Computed values

- 2H-CuO2Y, Cl dopant on an O site (ClO): HSE06 (+/0) thermodynamic transition level above the valence band edge 2.63 eV, (+/0) thermodynamic transition level below the conduction band edge 1.31 eV, (0/-) thermodynamic transition level above the valence band edge 2.84 eV, (0/-) thermodynamic transition level below the conduction band edge 1.10 eV
- BSe (P-3m1, trigonal): r2SCAN+rVV10 formation energy per atom -0.22 eV atom⁻¹
- α-GaN, In-Li pair (InGa–LiGa): HSE06 (+/0) thermodynamic transition level above the valence band edge 0.07 eV, (+/0) thermodynamic transition level below the conduction band edge 3.12 eV, (0/-) thermodynamic transition level above the valence band edge 0.60 eV, (0/-) thermodynamic transition level below the conduction band edge 2.59 eV, (-/2-) thermodynamic transition level above the valence band edge 1.19 eV, (-/2-) thermodynamic transition level below the conduction band edge 2.01 eV
- H10Mg3Rb4 (Cmce, orthorhombic), H-site vacancy (VH), site 8f at 0 0.24 0.36: DD-RSH-CAM (+/0) thermodynamic transition level above the valence band edge 3.75 eV, (+/0) thermodynamic transition level below the conduction band edge 2.31 eV, (0/-) thermodynamic transition level above the valence band edge 4.90 eV, (0/-) thermodynamic transition level below the conduction band edge 1.16 eV